Calculated properties

[r²SCAN] Pd1 Y1 in Cmcm, No. 63: vibrational free energy (50 K) = 20 meV/atom, vibrational free energy (100 K) = 14 meV/atom, vibrational free energy (200 K) = -12 meV/atom, vibrational free energy (298 K) = -51 meV/atom, vibrational free energy (600 K) = -212 meV/atom, vibrational free energy (1000 K) = -486 meV/atom
[r²SCAN] Ba1 O6 Pd1 Rh1 in P312, No. 149, at 300 kelvin: lattice thermal conductivity = 5.5 W/(m K), isotopically pure lattice thermal conductivity = 5.5 W/(m K), lattice thermal conductivity in 100 nm grains = 4.5 W/(m K), lattice thermal diffusivity = 2.6 mm²/s, isochoric heat capacity = 2.12 MJ/(m³ K), heat capacity weighted anharmonic linewidth percent of frequency = 1.2
[HSE06+SOC] Ag1 Ge1 In1 Te4 in I-4, No. 82, p-type conduction: Seebeck coefficient at 600 K (doping 1e+18 per cm³) = 545 μV/K, Seebeck coefficient at 600 K (doping 1e+19 per cm³) = 351 μV/K, Seebeck coefficient at 600 K (doping 1e+20 per cm³) = 178 μV/K, Seebeck coefficient at 600 K (doping 1e+21 per cm³) = 66 μV/K
[PBEsol+SOC] As1 La5 Te4 in I4/mmm, No. 139: plasma energy = 4.1 eV, root mean square Fermi speed = 0.59 ×10⁶ m/s, coupling weighted logarithmic mean phonon energy = 10 meV, coupling weighted root mean square phonon energy = 12 meV, lambda times mean square phonon energy = 47 meV², phonon energy below which half of lambda lies = 11 meV
[r2SCAN+U] Mo1 O6 Sb1 Sr1 in P-31c, No. 163, at 600 kelvin: lattice thermal conductivity (a) = 2.1 W/(m K), lattice thermal conductivity (b) = 2.1 W/(m K), lattice thermal conductivity (c) = 1.2 W/(m K)
[r²SCAN] Cl1 Cu1 O2 Sr2 in R-3m, No. 166, at 300 kelvin: lattice thermal conductivity (a) = 4.9 W/(m K), lattice thermal conductivity (b) = 4.9 W/(m K), lattice thermal conductivity (c) = 4.0 W/(m K)
[r²SCAN] Br1 Ga3 Na4 O12 Si3 in P-43n, No. 218, at 600 kelvin: median free path (heat carriers) = 33 nm, median speed (heat carriers) = 2.5 km/s, median lifetime (heat carriers) = 9.2 ps
[r2SCAN+rVV10] Ni1 P2 S6 in C2, No. 5, at 600 kelvin: median speed (heat carriers along the worst direction) = 1.8 km/s, median lifetime (heat carriers along the worst direction) = 19 ps